clean CoSi2(111) with the surface stacking sequence Si/Co/Si, surface Co atom (bonded to 7 Si, and to Cl of the adsorbate; 0.5 Å below the adsorbate-free surface's top heavy atom; one of 2 alike) beside reacted Cl2 (split into 2 × Cl (on Co and Si)), at a coverage of 0.91/nm² by PBEsol ΔSCF on r²SCAN+rVV10 geometries (remark: its lab check passed, but had no case like this; its calibration, in a metal, may not carry over; other products may be lower) => binding energy Eb of the cobalt 2p3/2 level with respect to the Fermi energy after calibration to one experimental line 778.30 eV